DFT results

1. monoclinic Nb$_3$Ge$_5$As (No. 5): r2SCAN+rVV10 E$_f$ -0.37 eV atom⁻¹
2. rhombohedral ZrRbAsSe (No. 160): r2SCAN E$_f$ -1.29 eV atom⁻¹
3. Ca3Al2Hf2SiO12 (I4122): r2SCAN E$_f$ -3.51 eV atom⁻¹
4. samarium osmium silicide SmOs$_{2}$Si$_{2}$ (I4/mmm): r2SCAN E$_f$ -0.78 eV atom⁻¹
5. monoclinic Fe$_2$Ac$_3$Sb$_6$ (No. 13): r2SCAN E$_f$ -0.77 eV atom⁻¹
6. orthorhombic SnBa$_2$ (No. 62): r2SCAN+rVV10 E$_f$ -0.79 eV atom⁻¹
7. Cd3TeSeS (P63mc): r2SCAN+rVV10 E$_f$ -0.65 eV atom⁻¹
8. monoclinic VAuO$_4$ (No. 11): r2SCAN+rVV10 E$_f$ -1.45 eV atom⁻¹